We ran DFT-LDA on TiF (P63/mmc) (at 10 GPa) (remark: doubtful) and found that its enthalpy relative to the P42/mmc structure is 71.43 meV/atom.